First-principles data

Within r2SCAN, rhombohedral Ti2In2N in R-3m is found to have a volume of 16.5 Å³ per atom. tetragonal LiCuCdSiS4 in I-4 was studied in HSEsol, where its formation energy equals -0.87 eV per atom.